{"formula": "WMoO6", "case": "sheet, -0.8% biaxial strain in its plane", "xc": "LDA", "remark": "doubtful", "conduction band minimum below the vacuum level [eV]": 7.07}
{"formula": "GaB3N2P2", "case": "two-dimensional crystal, +2% uniaxial strain in its plane, at right angles to a shortest lattice vector, other dimensions held", "xc": "vdW-DF3-opt2", "remark": "doubtful", "conduction band minimum below the vacuum level [eV]": 3.71}
{"formula": "WMoS3Se", "case": "sheet, +1% uniaxial strain in its plane, at right angles to a shortest lattice vector", "xc": "HISS", "remark": "doubtful", "conduction band minimum below the vacuum level [eV]": 4.32}
{"formula": "arsenic selenide", "case": "two-dimensional crystal, +2.4% biaxial strain in its plane", "xc": "LDA", "conduction band minimum below the vacuum level [eV]": 4.87}
{"formula": "ScGeBiTe4", "case": "sheet", "xc": "r2SCAN", "remark": "doubtful", "conduction band minimum below the vacuum level [eV]": 4.98}
{"formula": "InSiTe3", "case": "two-dimensional crystal, -1.5% biaxial strain in its plane", "xc": "TASK", "conduction band minimum below the vacuum level [eV]": 3.89}
{"formula": "ScSbSe3", "case": "two-dimensional crystal", "xc": "HSE06", "remark": "doubtful", "conduction band minimum below the vacuum level [eV]": 4.99}
{"formula": "WMoS3Te", "case": "two-dimensional crystal", "xc": "WC", "remark": "doubtful", "conduction band minimum below the vacuum level [eV]": 4.58}
{"formula": "GeBiSbSe4", "case": "sheet", "xc": "HSE06@PBE", "conduction band minimum below the vacuum level [eV]": 4.62}
{"formula": "indium(III) bromide", "case": "two-dimensional crystal", "xc": "LDA", "conduction band minimum below the vacuum level [eV]": 4.44}
{"formula": "HfZrTi2Se8", "case": "sheet, -0.5% uniaxial strain in its plane, at right angles to a shortest lattice vector", "xc": "N12-SX", "conduction band minimum below the vacuum level [eV]": 5.03}
{"formula": "GeSb2Se4", "case": "two-dimensional crystal", "xc": "HSE06", "remark": "doubtful", "conduction band minimum below the vacuum level [eV]": 4.61}
{"formula": "Hf3TiS8", "case": "two-dimensional crystal, -1.5% biaxial strain in its plane", "xc": "PBEsol", "conduction band minimum below the vacuum level [eV]": 5.59}
{"formula": "Ge2SSe", "case": "two-dimensional crystal", "xc": "WC", "conduction band minimum below the vacuum level [eV]": 3.38}
{"formula": "Sb4SSeTe4", "case": "two-dimensional crystal, -1% uniaxial strain along a shortest lattice vector", "xc": "HSE06@PBE", "remark": "doubtful", "conduction band minimum below the vacuum level [eV]": 3.89}
{"formula": "Ga2Sb2STe5", "case": "two-dimensional crystal", "xc": "r2SCAN", "remark": "doubtful", "conduction band minimum below the vacuum level [eV]": 4.68}
{"formula": "ZrO2", "case": "sheet", "xc": "LDA", "conduction band minimum below the vacuum level [eV]": 3.66}
{"formula": "chromium thiophosphate", "case": "two-dimensional crystal", "xc": "HSE06", "conduction band minimum below the vacuum level [eV]": 4.44}
{"formula": "CdSnSeTe", "case": "two-dimensional crystal, -1% biaxial strain in its plane", "xc": "WC", "remark": "doubtful", "conduction band minimum below the vacuum level [eV]": 4.52}
{"formula": "tin monoselenide", "case": "two-dimensional crystal", "xc": "WC", "conduction band minimum below the vacuum level [eV]": 3.52}
{"formula": "antimony sulfide", "case": "two-dimensional crystal, +1.6% uniaxial strain along a shortest lattice vector", "xc": "LDA", "conduction band minimum below the vacuum level [eV]": 4.55}
{"formula": "cadmium chloride", "case": "two-dimensional crystal", "xc": "LDA", "conduction band minimum below the vacuum level [eV]": 4.29}
{"formula": "Au2BrI", "case": "two-dimensional crystal", "xc": "PBEsol+D3(BJ)+U", "remark": "doubtful", "conduction band minimum below the vacuum level [eV]": 5.23}
{"formula": "ZrSnSSe3", "case": "two-dimensional crystal, +2% uniaxial strain in its plane, at right angles to a shortest lattice vector", "xc": "r2SCAN", "remark": "doubtful", "conduction band minimum below the vacuum level [eV]": 5.88}
{"formula": "B2NSb", "case": "two-dimensional crystal, +2.25% biaxial strain in its plane", "xc": "PBE0@PBE", "conduction band minimum below the vacuum level [eV]": 3.67}
{"formula": "SnS2", "case": "sheet, -2.4% biaxial strain in its plane", "xc": "LDA", "conduction band minimum below the vacuum level [eV]": 5.26}
{"formula": "Sn4Se3Te", "case": "two-dimensional crystal, +0.75% biaxial strain in its plane", "xc": "SCAN+rVV10", "conduction band minimum below the vacuum level [eV]": 3.37}
{"formula": "USbAsO6", "case": "two-dimensional crystal", "xc": "MGGAC", "remark": "doubtful", "conduction band minimum below the vacuum level [eV]": 4.76}
{"formula": "chromium(III) oxychloride", "case": "two-dimensional crystal", "xc": "HSE06", "conduction band minimum below the vacuum level [eV]": 4.26}
{"formula": "indium(III) chloride", "case": "two-dimensional crystal, on the lattice of InBr3", "xc": "HLE17", "conduction band minimum below the vacuum level [eV]": 6.20}
{"formula": "Sn2HfS6", "case": "two-dimensional crystal, on the lattice of Sn2PtS6", "xc": "HSE06", "conduction band minimum below the vacuum level [eV]": 5.25}
{"formula": "Sn2SeTe", "case": "two-dimensional crystal, +2% biaxial strain in its plane", "xc": "PBEsol", "conduction band minimum below the vacuum level [eV]": 3.63}